Crystal; Space group; Case; Theory; Result
Li6UO6; R-3m; +1% biaxial strain in the (0001) plane; r²SCAN+D4; "energy relative to the unstrained structure 1.338 meV atom⁻¹; average in-plane stress (tensile positive) 1.866 GPa"
VSe₂; P3̄m1, no. 164; ferromagnetic (101̄0) planes stacked antiferromagnetically; HSE06+D3(BJ); theoretical energy band gap 0.00 eV
Mg3ZnSTe3; R3m; -; r²SCAN; volume 29.5 Å^3/atom
orthorhombic CaZrO3; Pnma; -; r²SCAN; theoretical Eg^dir 4.558 eV